Simulation summary

Crystal  Symmetry  Case  Functional  Average electron effective mass [m_0]
Al2PSb  I-42d  -1.6% uniaxial strain along [100]  MS1  0.35